bixbyite In2O3 (Ia-3, No. 206), Os replacing In, In site with 6 O ligands, mean bond length 2.19 Å, net spin moment 2 μB when the charge is +3 and 3 μB when it is +2, metastable geometry at charge +2
functional: r2SCAN meta-GGA
remark: such barriers missed their lab check, and real ones can be far lower
Marcus capture barrier (electron capture at charge +3): 0.03 eV

Ru(0001) with 1 ML of H in fcc sites, N atom (bonded to 2 C and Si; N-C 1.48 Å, N-Si 1.77 Å) of intact adsorbed SiH2(NEt2)2, coverage 0.63 × 10¹⁴ cm⁻²
functional: RPBE ΔSCF on r²SCAN+rVV10 geometries
remark: not checked against measurements; at best metastable, as a reacted form is lower
core-level N 1s binding-energy shift (relative to N bonded to 2 C and Si in gaseous SiH2(NEt2)2, after adding the adsorbate-free surface's work function): -0.52 eV

α-quartz SiO2(0001) with 9.7 geminal silanols per nm², after 9.7 exchanges per nm² of OH for Cl, one impact of a neutral 50 eV Ar atom, incident along the normal, aimed at a point 0.1 Å from the highest Si atom, on a line that passes 1.31 Å from Cl 1.5 Å above the top and 0.10 Å from Si at the top, slab at 0 K, depths below the host's highest atom, negative above it
functional: r²SCAN molecular dynamics
remark: one trajectory, not a mean
depth of the projectile (at 0.8 fs): -4.94 Å
depth of the projectile (at 5 fs): -4.29 Å
depth of the projectile (at 9.2 fs): -3.65 Å
depth of the projectile (at 13.4 fs): -3.01 Å
depth of the projectile (at 17.8 fs): -2.40 Å
depth of the projectile (at 23.7 fs): -1.73 Å

an O vacancy with added Cl near the interface of amorphous SiO2 on β-Ga2O3(-201), 1.0 Å into the β-Ga2O3 from interface 1
functional: HISS
remark: one site in one model; not checked against measurements
binding energy (positive if bound) relative to a free Cl atom (charge +1 before and after): 4.27 eV
binding energy (positive if bound) relative to a free Cl atom (charge 0 before and after): 2.40 eV
binding energy (positive if bound) relative to a free Cl atom (Fermi level at the VBM of β-Ga2O3): 0.98 eV
binding energy (positive if bound) relative to a free Cl atom (Fermi level at mid-gap of β-Ga2O3): 3.65 eV
binding energy (positive if bound) relative to a free Cl atom (Fermi level at the CBM of β-Ga2O3): 2.47 eV

one Ta adatom on monolayer WSe2 stretched biaxially by 1.5%
functional: r²SCAN+rVV10
remark: this method missed its lab check on barriers; the adatom is metastable, as it's lower once it enters or rearranges the surface; it may sink or react before it hops
hopping diffusion barrier in the easiest direction: 0.660 eV

bare Ir(111) surface, N atom (bonded to 2 H and C, and to Ir of the surface) of intact adsorbed tBuNH2, coverage 0.98 × 10¹⁴ cm⁻²
functional: RPBE ΔSCF on r²SCAN+rVV10 geometries
remark: not checked against measurements
core-level N 1s binding-energy shift (relative to N bonded to 2 H and C in gaseous tBuNH2, after adding the adsorbate-free surface's work function): 0.43 eV

amorphous gallium zinc oxide with an atomic Ga:Zn ratio of 1:1, O atom (neighbours Ga at 1.84 Å (which has 4 O), Ga at 1.85 Å (4 O), Ga at 2.01 Å (5 O)), no defects, quench #2, broadening = 1 eV, energy calibrated to expt. ZnO peak
functional: r²SCAN with half a core hole
remark: not checked against measurements; a learned potential made the glass
peak cross-section of the O K-edge absorption (1st of 4 peaks): 1.26 Mb
peak cross-section of the O K-edge absorption (2nd of 4 peaks): 1.01 Mb
peak cross-section of the O K-edge absorption (3rd of 4 peaks): 0.89 Mb
peak cross-section of the O K-edge absorption (4th of 4 peaks): 0.43 Mb

ZnInGaO4 (R3m), Ba on In's site, ordered model, charge -1, no free-carrier scattering, averaged over directions
functional: r²SCAN + T-matrix and Boltzmann transport
remark: this method missed its lab check on dopants that give free carriers; the defect's scattering is probably a little low; the real, disordered material conducts heat much less well
threshold defect concentration (lowering the lattice thermal conductivity at 300 K by 10%): 4.1e+19 cm⁻³
threshold defect concentration (lowering the lattice thermal conductivity at 300 K by 50%): 8.3e+20 cm⁻³

gas-phase abstraction Rh(cod)Cp + Br → Rh(cyclo[CH2CH2CHCHCH2CHCHCH])Cp + HBr, cod: 1,5-cyclooctadiene
functional: ωB97X-D3(BJ)
Hirshfeld charge on the Rh in the first product: 0.35 e
Br-H distance (new bond in the second product): 1.42 Å
Br-H Mayer bond order (new bond in the second product): 0.99
Hirshfeld charge on the Br in the second product: -0.10 e

amorphous In-Ga oxide (In:Ga = 1:1), O atom (bonded to 1 In and 2 Ga; 2.71 Å from the defect) at an O vacancy (charge 0; the missing O was bonded to 3 In and 1 Ga; nearest metals Ga at 1.6 Å, In at 2.1 Å, In at 2.6 Å, In at 2.6 Å and Ga at 3.6 Å)
functional: r2SCAN meta-GGA
remark: not checked against measurements; a learned potential made the glass; with the core hole its sign may differ
initial-state O 1s binding-energy shift (relative to its element's mean in the defect-free film): 0.66 eV
initial-state O 1s binding-energy shift (relative to the same atom without the defect): 0.26 eV

Sc at the Σ5 (001) twist grain boundary in bcc Mo, substituting on the most open Mo site, one solute atom per 0.99 nm²
functional: r2SCAN meta-GGA
remark: this method missed its lab check
segregation energy from a substitutional site in bulk Mo (negative if bound): -0.45 eV

free-standing (001) slab of polar orthorhombic (Pca21) HfO2 with 6 cation layers, c as the polar axis, (1×2) cell, adsorbates: 2 OH⁻ (positive face) and 2 H⁺ (negative face), defects per 52 Å² cell: 2 Lu_Hf and 1 V_O, dopant site: outermost cation layer at the negative polar face
functional: r²SCAN on r²SCAN+rVV10 geometries
remark: not checked against measurements
solution energy (taking up bixbyite Lu2O3 and giving off monoclinic HfO2): -0.273 eV per Lu